Simulation summary

ωB97X-D3(BJ) run on gaseous Se(tBu)2⁺, doublet, cation of: bis(tert-butyl)selenium finished: Hirshfeld atomic charge of Se = 0.46 e, Hirshfeld charge on each tert-butyl ligand = 0.27 e, spin population (Hirshfeld) of the selenium atom = 0.85, Hirshfeld spin population on each tert-butyl ligand = 0.08